At the r2SCAN+D3(BJ) level, SiSe2 (silicon diselenide) (space group P2_1/c) shows a smallest separation between any silicon atom and another atom of 2.279 Å.